We ran PBEsol on r2SCAN+rVV10 geometries on a free-standing (111) film of 6 cation layers cut from monoclinic (P21/c) ZrO2 (bare, doped with 1 Ti for Zr per 49 Å² cell, dopants in the outermost cation layer) (remark: not checked against measurements) and found that its solution energy (taking up rutile TiO2 and giving off monoclinic ZrO2) is -0.032 eV per Ti and its change on doping in the vacuum-level step (face near the dopants minus far face) is 0.28 eV.